Computed values

Crystal & Space group & System & Theory & a-axis lattice constant [angstrom] & b-axis length [angstrom] & Lattice parameter c [angstrom] & Crystal density [g cm⁻³] & Mean nearest-neighbor separation [angstrom] & Shortest Al nearest-neighbour distance [angstrom] \\
\hline
ScAlSi2O7 & C2 & -0.75% biaxial strain in the (100) plane & PBE & 6.380 & 8.165 & 4.599 & 3.403 & 1.702 & 1.911 \\